Calculated properties

Formula; Symmetry; Functional; Result
AlY2Sc; P4/mmm; MS-B86bl; enthalpy of formation -0.18 eV/atom
ordered Cs0.5Rb0.5ZnAs; P-3m1; GGA-PBEsol; calculated energy band gap 0.32 eV